Computed values

At the Boltzmann transport with scattering in proportion to the density of states (r2SCAN's bands fitted to HSE06's, with spin-orbit coupling) level, tetragonal Cu₂CdSiS₄ (#121) (temperature: 600, bands: hse06, doping: 21) shows a thermoelectric power for 10²¹ holes/cm³ at 600 K assuming a relaxation time inversely proportional to the density of states of 94 μV K⁻¹.